crystal	space group	system	theory	E_strained − E_unstrained [meV/atom]	average in-plane stress (tensile positive) [GPa]
Lu₃CuS₃Te₂	P6̄2m	+3% (101̄0) biaxial strain, out-of-plane dimension fixed	MACE-MPA-0 (machine-learned potential)	15.24	2.198